Q: What does DD-r2SCAN give for the Hf–H complex (Hf_Al–H_i) in theta-Al2O3 (lowest formation energy configuration for each q) (remark: the pair may not be bound; not checked against measurements)?
A: The ε(2+/0) − E_v is 4.58 eV, the dε(+2/0)/dP, referenced to the VBM is -2 meV/GPa and the pressure dependence of the (+2/0) level depth below E_C, d(E_C − E_T)/dP is 47 meV/GPa.

Task: estimate the DFT-HSE06 result for interstitial C (C_i) in baddeleyite (O2Zr) (spin-polarized, total moment 0 μB at charge state +2 and 1 μB at charge state +1) (remark: one charge is never the lowest (negative U)).
Answer: ε(2+/1+) − E_v 3.71 eV and E_c − ε(2+/1+) 1.58 eV

Task: estimate the G0W0 from r2SCAN + r2SCAN relaxation energies result for interstitial W (W_i) in Al2MgO4 spinel (remark: a lower state may be missing; spin-orbit coupling matters here, and is left out; less sure for a partly filled d or f shell; the host's gap may be too narrow; not converged with the cell's size; not checked against measurements).
Answer: ε(1+/0) − E_v 6.53 eV, ε(0/1-) − E_v 7.27 eV and ε(1-/2-) − E_v 7.68 eV

Task: estimate the DD-r2SCAN result for the F–Ga complex (F_C–Ga_Si) in 4H-CSi (lowest formation energy configuration for each q) (remark: not checked against measurements).
Answer: ε(2+/0) − E_v 1.72 eV, dε(+2/0)/dP, referenced to the VBM 4 meV/GPa and pressure dependence of the (+2/0) level depth below E_C, d(E_C − E_T)/dP -1 meV/GPa

Q: What does DFT-HSE06 give for a Cd-on-Al substitution (Cd_Al) in monoclinic ordered Sc0.125Al0.875N (Cm) (atomically ordered alloy, substitution at the 2a Wyckoff site, 4 neighbouring N atoms, average site–N distance 1.91 Å) (remark: the host's gap may be too narrow; not checked against measurements)?
A: The ε(0/1-) − E_v is 0.92 eV and the E_c − ε(0/1-) is 4.43 eV.

Q: What does DFT-HSE06 give for an Ir-on-B substitution (Ir_B) in c-BN (remark: spin-orbit coupling matters here, and is left out; less sure for a partly filled d or f shell; the host's gap may be too narrow)?
A: The ε(2+/1+) − E_v is 1.57 eV, the E_c − ε(2+/1+) is 4.22 eV, the ε(1+/0) − E_v is 2.75 eV, the E_c − ε(1+/0) is 3.04 eV, the ε(0/1-) − E_v is 3.74 eV and the E_c − ε(0/1-) is 2.05 eV.

Q: What does DD-RSH-CAM give for Fe on Si's site in HfSiO4 (I41/amd) (remark: less sure for a partly filled d or f shell; this method missed its lab check)?
A: The ε(2+/1+) − E_v is 1.02 eV, the E_c − ε(2+/1+) is 7.87 eV, the ε(1+/1-) − E_v is 1.77 eV, the E_c − ε(1+/1-) is 7.12 eV, the ε(1-/2-) − E_v is 6.60 eV and the E_c − ε(1-/2-) is 2.30 eV.

Task: estimate the DD-RSH-CAM result for Mg on Al's site in rhombohedral LaAlO3 (R-3c) (remark: r2SCAN misplaces the host's 4f levels; a lower state may be missing; the host's gap may be too wide; this method missed its lab check).
Answer: ε(1+/1-) − E_v 1.12 eV and E_c − ε(1+/1-) 5.29 eV

Q: What does DD-r2SCAN give for the Ti–N complex (Ti_Hf–N_i) in monoclinic HfO2 (N↑ − N↓ equivalent to 0 μB at q = +3 and 1 μB at q = +2, higher-lying local minimum at q = +3)?
A: The ε(3+/2+) − E_v is 1.55 eV and the E_c − ε(3+/2+) is 5.03 eV.

Q: What does dielectric-dependent range-separated hybrid r2SCAN give for Lu-for-W substitution in a freestanding 2H-phase WS2 monolayer (remark: such values missed their lab check)?
A: The ε(1-/2-) − E_v is 2.38 eV, the E_c − ε(1-/2-) is 0.54 eV and the (-1/-2) transition level referenced to vacuum is -4.05 eV.

Q: What does DFT-HSE06 give for Te on As's site next to a vacancy of Ga in zinc-blende GaAs (F-43m) (in its lowest form at each charge)?
A: The ε(1-/2-) − E_v is 0.50 eV, the dε(-1/-2)/dP, referenced to the VBM is -11 meV/GPa and the pressure dependence of the (-1/-2) level depth below E_C, d(E_C − E_T)/dP is 128 meV/GPa.

Task: estimate the DFT-HSE06 result for a Cr-on-In substitution (Cr_In) in cubic ordered In0.25Al0.75P (P-43m) (ordered phase of the alloy) (remark: less sure for a partly filled d or f shell; the host's gap may be too narrow; this method missed its lab check).
Answer: ε(1+/0) − E_v 0.45 eV, E_c − ε(1+/0) 1.95 eV, ε(0/1-) − E_v 1.24 eV and E_c − ε(0/1-) 1.16 eV